Q: What does HSE06 give for Sr2Bi2O2Se3 in C2/m (+3% isotropic strain within the (001) plane)?
A: The a-axis length is 14.01 Å, the cell parameter along the b axis is 4.216 Å, the unit-cell edge length c is 9.583 Å, the ρ is 6.147 g/cm^3, the mean NN distance is 2.458 Å and the minimum first-shell distance around Sr is 2.477 Å.